Task: estimate the RPBE//rev-vdW-DF2 result for the reaction Ru(C2H5)Cp(CO)2* → Ru(CH3CH)Cp(CO)2* + H* on Ru(10-15).
Answer: activation energy from the adsorbed reactant 0.24 eV and apparent activation energy relative to the gas-phase reactant -0.45 eV

Q: What does rev-vdW-DF2//r²SCAN+rVV10 give for the removal of one surface atom as Mo(g) on initially clean Mo(100) after adsorption of 7.6 N atoms per nm² (in-plane supercell area: 0.79 nm2) (remark: not checked against measurements; an upper bound; r2SCAN+rVV10's magnetism here may be an artefact)?
A: The energy of removal at the most favourable site found, using surface ligands where any are needed is 7.07 eV.

Task: estimate the r²SCAN+rVV10 result for a Zn atom (bonded to 2 C, and to O and Zn of the surface) of intact adsorbed ZnMe2 on clean amorphous InGaZnO4 surface (adsorption density 0.86 nm⁻²) (remark: one small patch, and a learned potential made the glass; at best metastable, as a reacted form is lower).
Answer: smallest bonded Zn–C distance 1.93 angstrom, longest Zn–C bond 2.10 angstrom, adsorbate–surface Zn–O bond length 2.08 angstrom, length of the Zn–Zn bond to the surface 2.66 angstrom and z coordinate relative to the highest non-hydrogen atom of the slab without adsorbate 0.6 angstrom

Q: What does HISS give for Al on Si's site near the interface of nitrided SiO2 on the polar faces of 4H-SiC (3.1 Å into the 4H-SiC from interface 1, the Si face, (0001), of 4H-SiC against nitrided SiO2) (remark: one site in one model; shallow levels aren't counted)?
A: The stable charge state at the VBM of 4H-SiC is 0.00 e and the stable charge state at the CBM of 4H-SiC is -1 e.

Q: What does r2SCAN give for MoPt [#51] (remark: not checked against measurements)?
A: The squared Drude plasma frequency (ħω_p)² along a is 28.7 eV², the ħ²ω_p² (Drude, E ∥ b) is 40.9 eV² and the (ħω_p,c)² is 12.8 eV².

Task: estimate the r2SCAN result for an O atom (bonded to 1 In and 3 Zn at 1.96 to 2.14 Å) in non-crystalline In–Ga–Zn oxide with [In]:[Ga]:[Zn] = 2:1:3 (quenched, defect-free, sample ID 1) (remark: such values missed their lab check; a learned potential made the glass).
Answer: C_Q (e²qQ/h) of ¹⁷O -2.01 MHz and electric field gradient asymmetry parameter 0.35

Q: What does LDA give for ZnO (wurtzite) ((0001) thin film, in-plane biaxial strain +1%, homogeneous ferroelectric switching along the path through the planar h-BN-like configuration) (remark: not checked against measurements)?
A: The ferroelectric switching energy barrier is 214.3 meV per formula unit.

Q: What does r²SCAN with half a core hole give for the O atom (of those within 4 Å) whose 1s level changes most at an O vacancy (charge +2) in non-crystalline In–Ga–Zn oxide with [In]:[Ga]:[Zn] = 3:1:1 (remark: such values missed their lab check; a learned potential made the glass; some sites aren't minima in HSE06; some sites include a lasting rearrangement of the glass)?
A: The O K-edge XAS leading-edge position at a cross section of 0.25 Mb, averaged across 16 absorbing sites, with 1 eV broadening and energies calibrated to the measured ZnO peak is 531.59 eV, the lowest O K-edge XAS onset energy among 16 sites (at a cross section of 0.25 Mb, broadened by 1 eV, aligned to the experimental ZnO peak) is 530.54 eV, the highest O K-edge XAS onset energy among 16 sites (at a cross section of 0.25 Mb, broadened by 1 eV, aligned to the experimental ZnO peak) is 532.63 eV, the 1σ scatter of the O K-edge XAS onset over 16 sites is 0.61 eV, the mean E_onset at the O K edge (3 sites bonded to 2 In + 1 Ga, threshold 0.25 Mb, broadening 1 eV, calibrated to expt. ZnO peak) is 531.30 eV and the O K-edge XAS onset energy averaged over the 3 sites coordinated by 3 In (at a cross section of 0.25 Mb, broadened by 1 eV, aligned to the experimental ZnO peak) is 531.04 eV.

Task: estimate the ωB97M(2)//PBE0-D3(BJ) result for the gas-phase reaction In(dmap)3 → In(dmap)2 + dmap (dmap: 1-dimethylamino-2-propoxo) (remark: not checked against measurements).
Answer: enthalpy of bond dissociation at 298 K 357.2 kJ mol⁻¹

Task: estimate the ωB97M-V//ωB97X-D3(BJ) result for the gas-phase dissociation Si(iPr)F2⁻ → Si(iPr)F⁻ + F (remark: not checked against measurements).
Answer: dissociation energy at 0 K 6.43 eV

Task: estimate the rev-vdW-DF2 result for *CH2CHCHC → *CHCHCHC + *H on the Al/Ir-terminated IrAl(110) facet (remark: not checked against measurements).
Answer: energy change of the surface reaction, each species adsorbed on its own -0.02 eV

Q: What does r²SCAN+rVV10 give for the etch step F2(g) → F (on a further H) + F (on a further N), with the surface's N-H parted, which frees HF (the first reaction of F2 near the Si-N back bond of (*N)3SiF) on a-Si3N4 slab carrying 4.3 F and 4.3 NH per nm² of surface (at a site with one N that starts bonded to Si at 1.74, Si at 1.77 and Si at 1.79 Å, 1.16 nm² cell) (remark: one patch of a glass that a learned potential made; one site of one small amorphous model; the surface is metastable, as it has a lower form)?
A: The slab valence band maximum (VBM) including surface states, relative to vacuum, before reaction is -6.24 eV and the vacuum-aligned LUMO level of the starting slab is -2.20 eV.

Task: estimate the rev-vdW-DF2//r²SCAN+rVV10 result for the etch step (*Ge)(*Si)(*SiH)SiF + HF(g) + H2O(g) → (*Si)(*SiH)SiF2 + *GeH + H2O(g) (HF breaking the Si-Ge back bond, with H2O as the proton's relay; Ge in place of one of the site's Si neighbours) on Si(100)-(2×1):H with one H on each dimer atom (in-plane supercell area: 1.18 nm2) (remark: r2SCAN+rVV10 missed its lab check on barriers; a higher saddle may lie on the way; the saddle covers only a later part of the step).
Answer: E_a from the adsorbed state 1.06 eV and transition-state energy relative to the separated reactants 0.27 eV

Task: estimate the scalar-relativistic r²SCAN result for a free pair of neutral iron and copper atoms (energetically most favorable electronic state identified).
Answer: energy of the next electron configuration found above the lowest at 1.3 Å separation 0.05 eV, energy of the next electron configuration found above the lowest at 1.4 Å separation 0.16 eV, energy of the next electron configuration found above the lowest at 1.5 Å separation 0.16 eV, energy of the next electron configuration found above the lowest at 1.6 Å separation 0.15 eV, energy of the next electron configuration found above the lowest at 1.8 Å separation 0.13 eV and energy of the next electron configuration found above the lowest at 2 Å separation 0.13 eV

Q: What does r2SCAN give for vacancy-compensated La-doped Pca2₁ Hf0.5Zr0.5O2, La on 18.8% of cation sites and vacancies on 4.69% of O sites (zero stress, single Hf13Zr13La6O61 SQS, single domain, axis 1 ∥ long axis, axis 3 ∥ P (fluorite reference)) (remark: not checked against measurements; the polar phase is strongly distorted)?
A: The piezoelectric tensor component e31 is -1.16 C/m², the piezoelectric tensor component e32 is -0.66 C/m², the piezoelectric tensor component e15 is -0.02 C/m² and the piezoelectric tensor component e24 is 0.60 C/m².

Task: estimate the r2SCAN result for As-site-doped GaAs (F-43m) with 8.1×10²⁰ Si atoms per cm³ (3.7% of that sublattice) (neutral dopants in a periodic supercell, undoped r2SCAN lattice parameters, without SOC) (remark: the same calculation in HSE06 missed its lab check).
Answer: absorption-edge blueshift of the pristine host in the rigid-band approximation (RBA) at equivalent hole doping 0.471 eV, rigid-band optical mass of the undoped host at the same hole density 0.413 m0 and rigid-band unscreened plasma energy of the pristine host at equal hole density 1.65 eV

Task: estimate the ωB97M-V//ωB97X-D3(BJ) result for the gas-phase dissociation NiCl2(NMe3)⁺ (in loosely held pieces) → NiCl(NMe3) + Cl⁺ (remark: not checked against measurements; an electronic state is unsure).
Answer: dissociation energy at 0 K 7.54 eV

Q: What does ωB97M-V/SMD//B3LYP-D4 with no outer waters give for the aqueous conversion of [Fe(C2H3O3)(H2O)4]²⁺ (octahedral, sextet, ligand bound by 1 alcohol O and 1 carboxyl O, protonated at carboxyl O) to [Fe(C2H3O3)(H2O)4]²⁺ (octahedral, sextet, ligand bound by 1 alcohol OH and 1 carboxyl O, protonated at coordinated alcohol O) (ligand, in any protonation state: glycolate) (remark: not checked against measurements)?
A: The standard Gibbs energy change at 25 °C is 4.1 kJ mol⁻¹.

Task: estimate the CCSD(T)//ωB97X-D3(BJ) result for gaseous Si(OH)2 (name: dihydroxosilicon) (remark: not checked against measurements).
Answer: IE_v 9.77 eV and IE_ad 9.14 eV

Task: estimate the r²SCAN+rVV10 result for the reaction Si-O + H2O → Si-OH + H-O of one molecule with one Si-O bond in bond-switch-generated a-SiO2 of normal density (single site picked for low TS energy, d(Si–O) = 1.62 Å, attacked Si coordination 4 O, leaving O coordination 2 Si, ∠Si–O–Si = 122°, results for the product) (remark: the glass is a bond-switching model; the attacked bond doesn't fully break).
Answer: distance of the departing oxygen atom from the attacked silicon atom 1.85 angstrom, interatomic distance from the attacked Si center to the O of the reacting molecule 1.68 angstrom, distance between the O of the molecule and the transferred H 2.07 angstrom and distance between the leaving O and the transferred H 0.99 angstrom

Q: What does optB88-vdW//rev-vdW-DF2 give for the reaction CoCp2* → Co(Cp)* + (Cp)* on Al/Co-terminated CoAl(110) (remark: this method puts whole depositions too far uphill; the program warned about an electronic state)?
A: The energy change of the surface reaction, each species adsorbed on its own is -1.52 eV.

Task: estimate the rev-vdW-DF2 result for Br atom transfer from adsorbed SiBrCl to the Si-terminated TaSi2(10-12) surface, leaving SiCl*.
Answer: r(Si···Br) of the scissile bond in the transition structure 2.60 angstrom, magnitude of the imaginary frequency at the transition state in the rigid-slab approximation 48 cm^-1, net atomic Bader charges summed over the adsorbate in the transition state -0.42 e and ΔZPE‡ (forward) -0.02 eV

Q: What does DD-RSH-CAM give for iodine substituting for arsenic (I_As) in InAs (indium monoarsenide) (remark: a further charge may be stable; this method missed its lab check)?
A: The most positive stable charge state is 2 e and the lowest stable charge state q is 0.00 e.

Q: What does PBE0-D3(BJ) give for the gas-phase reaction Pb(NEt2)2 → Pb(NEt2) + NEt2 (remark: not checked against measurements)?
A: The enthalpy of bond dissociation at 298 K is 171.9 kJ mol⁻¹ and the entropy of reaction at 298 K and 1 bar is 196 J/(mol K).

Task: estimate the r2SCAN result for LaAu [#62] (r2SCAN-relaxed structure, b < c < a).
Answer: Fermi velocity averaged over the Fermi surface 3.70 ×10⁵ m/s

Q: What does rev-vdW-DF2 on r²SCAN+rVV10 geometries give for the reaction Si-O + HCl → Si-Cl + H-O of one molecule with one Si-O bond in amorphous organosilicate dielectric (SiCOH) with a CH2 bridge fraction of 0.25 (model composition Si32C16O48H32) (attack at the Si of one SiO3C1 unit, 1.62 Å bond taken as typical, leaving O shared by 2 Si with a bridging angle of 142°) (remark: the same calculation in r2SCAN+rVV10 missed its lab check on reaction energies; the glass is a bond-switching model; the attacked bond doesn't fully break)?
A: The ΔE_rxn (vs. free molecule + empty glass, negative = favourable) is 1.42 eV.

Task: estimate the PBEsol result for Pd7P3 [#148] (structure optimized with r2SCAN).
Answer: Fermi velocity averaged over the Fermi surface 3.85 ×10⁵ m/s

Q: What does r²SCAN+rVV10 give for one Sn atom on free-standing monolayer h-BN with a four-atom hole (one N and its three neighbours) whose 6 rim atoms are replaced by O (at the transition state for passing through)?
A: The energy penalty for distorting the sheet is 0.20 eV.

Q: What does rev-vdW-DF2 give for EtSH adsorbed on bare β-Mo2N(001) (adsorbed without dissociation, 0.69/nm²) (remark: the surface is metastable, as it has a lower form; at best metastable, as a reacted form is lower in r2SCAN+rVV10)?
A: The length of the shortest adsorbate-to-surface S-Mo bond is 2.52 angstrom.

Task: estimate the r2SCAN result for the hydrogen–hydrogen complex (H_i–H_i) in theta-aluminium oxide (charge 0, Cs symmetry, local vibrational mode: the 5th highest of 5, a rattling of H2 mixed with its rotation, which is far from harmonic) (remark: may lie within the host's longitudinal optical band).
Answer: harmonic frequency 983 cm^-1

Task: estimate the r2SCAN result for interstitial argon (Ar_i) in cubic diamond (carbon).
Answer: shortest Ar–C bond length, q = +2 1.60 angstrom, shortest Ar–C bond length, q = +1 1.51 angstrom and shortest Ar–C bond length, q = 0 1.46 angstrom

Task: estimate the r2SCAN result for Σ5 (210)[001] symmetric tilt grain boundary of Cu3Au-type Al3Sc with substitutional Ti on Sc sites (2.68 solute atoms/nm²).
Answer: closest Ti-Al approach 2.75 angstrom and solute-induced expansion normal to the boundary (relative to the clean boundary) 0.00 angstrom